When Li$_{2}$Ba$_{2}$AsBi (space group Pmma, No. 51) is calculated with PET-OMAD-S (machine-learned potential), the energy relative to the P-6m2 order is 0.346 meV/atom.
We ran rVV10 on YRu$_{3}$AlSn (space group P6/mmm, No. 191) (remark: doubtful: it includes the strain energy of another functional's geometry) and found that its energy relative to the P-6m2 order is -3.209 meV/atom.
We ran r²SCAN+SOC on Na$_{2}$AgAuTe$_{2}$ (space group Amm2, No. 38) (remark: doubtful: it includes the strain energy of another functional's geometry) and found that its energy relative to the P-6m2 order is 3.633 meV/atom.
When AgAuIn$_{4}$ (space group Amm2, No. 38) is calculated with hybrid DFT (HSE06) (remark: doubtful: it includes the strain energy of another functional's geometry), the energy relative to the P-6m2 order is -2.561 meV/atom.